First-principles data

Calculations on the Ti₅Co₃Al₂(110) surface (#123) (4.0 Å film) with GGA-PBEsol yield an avg. NN distance rNN of 2.459 Å, a film thickness (nucleus to nucleus) of 2.209 Å and a shortest interatomic distance of 2.319 Å.
With r²SCAN, we obtain for the Pd₆InBi₂(10-10) surface (#189) (19.5 Å film) an avg. NN distance rNN of 2.720 Å, a film thickness (nucleus to nucleus) of 17.64 Å and a shortest interatomic distance of 2.674 Å.
With r²SCAN, we obtain for the Pd₂ZnIn₂(100) surface (#127) (6.9 Å film) an avg. NN distance rNN of 2.648 Å, a film thickness (nucleus to nucleus) of 5.742 Å and a shortest interatomic distance of 2.554 Å.
With r²SCAN, we obtain for the TaZn₃(10-11) surface (#194) (9.4 Å film) an avg. NN distance rNN of 2.612 Å, a film thickness (nucleus to nucleus) of 8.845 Å and a shortest interatomic distance of 2.499 Å.
Calculations on the V₂CGe(11-20) surface (#160) (7.4 Å film) with r²SCAN yield an avg. NN distance rNN of 2.101 Å, a film thickness (nucleus to nucleus) of 5.943 Å and a shortest interatomic distance of 1.905 Å.
Calculations on a two-dimensional structure of MgBi₂Te₄ (#166) (2 layers) with HSE06+D3 yield an avg. NN distance rNN of 3.000 Å, a vertical height h between the lowest and highest atoms of 24.70 Å and an average layer-to-layer distance of 13.89 Å.
Calculations on the (11-20) surface of InAl4P3Sb2 (R3m) (8.2 Å film) with HSE yield an avg. NN distance rNN of 2.420 Å, a film thickness (nucleus to nucleus) of 7.283 Å and a shortest interatomic distance of 2.309 Å.
Calculations on a thin (101)-oriented layer of Fe₄CoSi (about 11 Å thick (on the ordered crystal's own axes), with Mn for the outermost Fe) with GGA-PBEsol yield an avg. NN distance rNN of 2.396 Å, a vertical height h between the lowest and highest atoms of 9.900 Å and a nearest-neighbour separation between a substitutional atom and the host film of 2.437 Å.
With r²SCAN, we obtain for the (100) surface of Sr2Ni3 (Immm) (4.2 Å film) an avg. NN distance rNN of 2.546 Å, a film thickness (nucleus to nucleus) of 2.784 Å and a shortest interatomic distance of 2.211 Å.
With r²SCAN, we obtain for the ZrIrP(100) surface (#62) (16.2 Å film) an avg. NN distance rNN of 2.483 Å, a film thickness (nucleus to nucleus) of 15.86 Å and a shortest interatomic distance of 2.288 Å.
Calculations on a thin (100)-oriented layer of Au₂InSn (about 8 Å thick ({11-20} on the underlying hexagonal axes), with Ag for the outermost In) with GGA-PBEsol yield an avg. NN distance rNN of 2.764 Å, a vertical height h between the lowest and highest atoms of 7.020 Å and a nearest-neighbour separation between a substitutional atom and the host film of 2.762 Å.
Calculations on the (100) surface of VSiSb (P4/nmm) (5.3 Å film) with r²SCAN yield an avg. NN distance rNN of 2.585 Å, a film thickness (nucleus to nucleus) of 3.829 Å and a shortest interatomic distance of 2.472 Å.